Calculated properties

We ran PBEsol + Landauer transport on Ag solute at the Cu Σ5(310)[001] STGB (fcc) (substitutional at Cu site, 4.95 solute atoms/nm²) (remark: the same calculation in r2SCAN missed its lab check on pure metals' clean boundaries) and found that its RA_doped − RA_clean is 0.034 fΩ m², its areal resistance is 0.186 fΩ m², its mean reflection coefficient for electrons is 17.6 % and its Landauer–Büttiker conductance per unit area is 0.9462 ×10¹⁵ S/m².

We ran LAK + Landauer transport on Zn at the Σ3 (112)[1-10] symmetric tilt grain boundary (coherent twin) in bcc Mo (substituting for Mo, 2.74 solute atoms per nm²) (remark: the same calculation in r2SCAN missed its lab check on pure metals' clean boundaries; may not be converged) and found that its RA_doped − RA_clean is 0.183 fΩ m², its areal resistance is 0.859 fΩ m², its mean reflection coefficient for electrons is 49.8 % and its Landauer–Büttiker conductance per unit area is 0.5793 ×10¹⁵ S/m².

We ran LAK + Landauer transport on Al at the (101̄2)[12̄10] symmetric tilt grain boundary in hcp Ru (substitutional at Ru site, 2.92 solute atoms/nm²) (remark: the same calculation in r2SCAN missed its lab check on pure metals' clean boundaries; may not be converged) and found that its RA_doped − RA_clean is 0.038 fΩ m², its areal resistance is 0.589 fΩ m², its mean reflection coefficient for electrons is 50.7 % and its Landauer–Büttiker conductance per unit area is 0.8607 ×10¹⁵ S/m².